Simulation summary

La3Mg3Co2 (C2/m)
functional: DFT (r2SCAN)
formation enthalpy: -0.01 eV per atom

La$_2$AgBi (P4/mmm)
functional: r2SCAN+rVV10
formation enthalpy: -0.67 eV per atom

Co$_4$PdPt$_5$ (P4/mmm)
functional: DFT (r2SCAN)
formation enthalpy: -0.14 eV per atom

Y$_3$InC$_3$ (Pmma)
functional: DFT (r2SCAN)
formation enthalpy: -0.52 eV per atom

ScPd2Al4 (Pnma)
functional: DFT (r2SCAN)
formation enthalpy: -0.74 eV per atom

Fe2NbSn (Fm-3m)
functional: DFT (r2SCAN)
formation enthalpy: -0.02 eV per atom

BiPtGaO$_6$ (P$\bar{3}$1c)
functional: DFT (r2SCAN)
formation enthalpy: -1.12 eV per atom

Li$_2$ZrP$_2$ (P$\bar{3}$m1)
functional: DFT (r2SCAN)
formation enthalpy: -1.09 eV per atom

Y$_2$NiIrIn$_4$ (Amm2)
functional: DFT (r2SCAN)
formation enthalpy: -0.60 eV per atom

TiMo$_2$NiP$_4$ (P$\bar{3}$m1)
functional: DFT (r2SCAN)
formation enthalpy: -0.80 eV per atom

YSc$_3$Pt$_4$ (P4/mmm)
functional: DFT (r2SCAN)
formation enthalpy: -1.27 eV per atom

Cs$_2$LiPbBr$_5$ (Cmc2$_1$)
functional: r2SCAN+rVV10
formation enthalpy: -1.65 eV per atom

Ag3NpCl7 (Cm)
functional: r2SCAN+U
formation enthalpy: -1.25 eV per atom

Cs$_3$BaHg$_2$Cl$_9$ (P$\bar{3}$m1)
functional: r2SCAN+rVV10
formation enthalpy: -1.87 eV per atom

Ba2NpO4 (I4/mmm)
functional: DFT (r2SCAN)
formation enthalpy: -3.23 eV per atom

Sr$_2$Rh$_2$Sn$_3$ (C2/m)
functional: DFT (r2SCAN)
formation enthalpy: -0.64 eV per atom

Ba3Pb2BiO9 (P-1)
functional: DFT (r2SCAN)
formation enthalpy: -1.95 eV per atom

Cu(H$_3$PO$_4$)$_2$(H$_2$PO$_4$)$_2$ (P$\bar{1}$)
functional: r2SCAN+U+rVV10
formation enthalpy: -1.68 eV per atom

LaSn (Cmmm)
functional: DFT (r2SCAN)
formation enthalpy: -0.83 eV per atom

SrNpZrO$_6$ (P$\bar{3}$1c)
functional: DFT (r2SCAN)
formation enthalpy: -3.35 eV per atom

AgBiMoO$_5$ (C2/c)
functional: DFT (r2SCAN)
formation enthalpy: -1.41 eV per atom

Mn5Al (Cmmm)
functional: DFT (r2SCAN)
formation enthalpy: -0.10 eV per atom

Na$_3$La$_5$Cl$_{18}$ (P$\bar{6}$)
functional: r2SCAN+rVV10
formation enthalpy: -2.69 eV per atom

Cu$_3$InTiS$_4$ (P2$_1$/m)
functional: DFT (r2SCAN)
formation enthalpy: -0.69 eV per atom

K2 Rh2 Se6 U1 (C2/m)
functional: r2SCAN+rVV10
formation enthalpy: -1.07 eV per atom

In$_2$NpI$_4$Br$_2$ (C2/m)
functional: r2SCAN+rVV10
formation enthalpy: -0.97 eV per atom

PdSnSe (Pca2$_1$)
functional: DFT (r2SCAN)
formation enthalpy: -0.52 eV per atom

TlP$_3$O$_9$ (Cc)
functional: DFT (r2SCAN)
formation enthalpy: -2.02 eV per atom

Ca$_4$As$_2$Te (Fd$\bar{3}$m)
functional: r2SCAN+rVV10
formation enthalpy: -1.44 eV per atom

MgPt2AuO6 (Cmmm)
functional: DFT (r2SCAN)
formation enthalpy: -0.95 eV per atom

MgCoIO$_6$ (P312)
functional: DFT (r2SCAN)
formation enthalpy: -1.24 eV per atom

RbReF$_8$ (P4/nmm)
functional: DFT (r2SCAN)
formation enthalpy: -2.48 eV per atom